{"compound": "interstitial In near the a-SiO2/a-InGaZnO4 interface (model 2)", "system": "0.6 Å from interface 1 in a-SiO2, bonded to 6 O for q = +3 and to 6 O for q = +1", "method": "TASK", "remark": "one site in one model; shallow levels aren't counted; includes a wider rearrangement of the stack", "stable charge with the Fermi level at the VBM of amorphous InGaZnO4 [e]": 3, "stable charge with the Fermi level at the CBM of amorphous InGaZnO4 [e]": 1}